Simulation summary

(110) face of silicon whose topmost atoms each carry a single hydrogen atom, surface Si atom (bonded to 3 Si, and to O of the adsorbate; 0.1 Å above the adsorbate-free surface's top heavy atom) beside reacted acetylacetone (enol) (turned into C5H9O2 (with H from the slab, on Si)), adsorbed at an areal density of 0.80/nm²
functional: r2SCAN on r2SCAN+rVV10 geometries
remark: other products may be lower
Bader charge on Si in the ground state: 0.88 e
QTAIM charge of Si in the presence of the core hole, including the hole's charge: -0.35 e

gas-phase electron-impact dissociative ionization GeCl(NH2)2 + e⁻ → Cl⁺ + Ge(NH2)2 + 2e⁻
functional: B2GP-PLYP-D3(BJ)//ωB97X-D3(BJ)
remark: not checked against measurements
0 K thermochemical threshold energy: 14.88 eV

a single Co adatom on Co(0001) under 3% of biaxial tension
functional: RPBE
remark: the same calculation in r2SCAN+rVV10 missed its lab check on metal adatoms
adsorption energy referenced to the isolated gas-phase atom (negative if bound): -3.436 eV

Si3Ge in the P-4m2 structure with 6.25% substitution of Ge by Ga (7.5×10²⁰ cm⁻³), non-SOC calculation, ordered alloy host at its undoped r2SCAN lattice constants, periodic neutral impurity array
functional: TASK on r2SCAN geometries
remark: the same calculation in HSE06 missed its lab check
optical effective mass of holes m*_opt: 0.317 m0
bare plasma energy: 1.81 eV